Simulation summary

formula & space group & system & method & result \\
\hline
4Hc-tantalum diselenide & - & point defect Cd_Ta (site 1 of 2), on 1 of 12 sublattice sites & r²SCAN+D3(BJ) & substitution energy 3.03 eV \\
Sn2RuLa5 & Pbam, #55 & - & PBEsol & bulk modulus B0 53 GPa \\